Simulation summary

- Rh3AsP in I212121, +2.4% biaxial strain in the (100) plane: r²SCAN V/N 15 Å³/atom
- HfTiN in P3m1, trigonal: GGA-PBEsol (remark: without LO-TO splitting) highest phonon wavenumber at q = 0 (without LO–TO splitting) 547 cm-1
- ZrNi<sub>4</sub>Sn in F-43m, cubic: r²SCAN theoretical density 9.124 g/cm3, mean nearest-neighbour distance 2.564 Å, a-axis lattice constant 6.866 Å, mean Sn-site bond distance (CN = 16) 2.879 Å
- IrNi3 in Pm-3m: GGA-PBEsol ΔH<sub>f</sub> 0.0 eV atom⁻¹
- NbW in P4/nmm, tetragonal: GGA-PBEsol elastic stiffness coefficient c<sub>13</sub> 166.9 GPa, elastic stiffness coefficient c<sub>33</sub> 386.8 GPa, elastic stiffness coefficient c<sub>44</sub> 85.35 GPa, polycrystalline Poisson's ratio ν (Hill average) 0.325, speed of sound (longitudinal, polycrystalline) 5.210 km s⁻¹, S-wave velocity of the polycrystalline material 2.653 km s⁻¹
- Ir2PdIn2Ga in I4mm: HSE V/N 16 Å³/atom
- Mg<sub>2</sub>ScPd<sub>3</sub> in P4/mmm, tetragonal: AM05 ΔH<sub>f</sub> -0.8 eV atom⁻¹
- CuNiSb in P4/nmm, tetragonal: GGA-PBEsol elastic stiffness coefficient c<sub>33</sub> 230.1 GPa, elastic stiffness coefficient c<sub>44</sub> 39.55 GPa, orientationally averaged unscreened plasma frequency 5.742 eV, intraband plasma frequency ω<sub>p</sub> (E ∥ ab) 5.752 eV, ħω_p,c 5.721 eV, orientation-averaged ρλ product 8.841 10⁻¹⁶ Ω m²
- Cs<sub>2</sub>Pd<sub>2</sub>PtSe<sub>4</sub> in Fmmm, orthorhombic, under biaxial strain of -1.5% in the (010) plane: HSE calculated bandgap 1.9 eV
- MgTa<sub>2</sub>C in P6<sub>3</sub>/mmc, hexagonal: r²SCAN-L V/N 16 Å³/atom
- cubic double perovskite strontium aluminum tantalate: DD-PBE0 calculated smallest valence-to-conduction band gap at the same k-point 5.754 eV
- Ba<sub>2</sub>Au in P-3m1, trigonal: HSE (remark: without LO-TO splitting) highest phonon wavenumber at q = 0 (without LO–TO splitting) 82 cm-1